DFT results

When the metal atom (of those within 4 Å) whose 1s level changes most at an O vacancy (charge +2) in amorphous In-Zn oxide (In:Zn = 1:1) is calculated with LAK ΔSCF on r2SCAN geometries (remark: not checked against measurements; a learned potential made the glass; some sites include a lasting rearrangement of the glass), the scatter (1σ) of the core-level Zn 2p binding-energy shift (over 17 sites where that is Zn) is 0.33 eV.